{"compound": "MgY2GeO6", "space_group": "R-3", "method": "BLYP", "average electron effective mass [m_0]": 0.53}
{"compound": "intermetallic Ni8Sn", "space_group": "#139", "system": "+3% (001) biaxial strain, out-of-plane dimension fixed", "method": "DFT (PBEsol)", "min. optical phonon freq. at Γ (imag. as negative) [cm^-1]": 120.6}
{"compound": "Sc3AsS2", "space_group": "#71", "method": "HSEsol", "computed E_g [eV]": 0.0}
{"compound": "magnesium hafnate (MgHfO3)", "space_group": "#161", "method": "PET-OMat-S (machine-learned potential)", "V/N [Å³/atom]": 12}
{"compound": "zirconium tin selenide ZrSn2Se6", "space_group": "#12", "method": "HSE06+D3(BJ)", "computed E_g [eV]": 0.7}
{"compound": "intermetallic Co4PtAl5", "space_group": "#123", "method": "r²SCAN+rVV10", "remark": "doubtful: it includes the strain energy of another functional's geometry", "enthalpy of formation [eV/atom]": -0.6}
{"compound": "Pb4HgSSe4", "space_group": "R3m", "method": "r²SCAN+SOC", "average electron effective mass [m_0]": 0.58}
{"compound": "orthorhombic tridymite (SiO2)", "space_group": "C2221", "system": "-0.5% biaxial strain in the (001) plane", "method": "DFT (PBEsol)", "min. optical phonon freq. at Γ (imag. as negative) [cm^-1]": 39.68}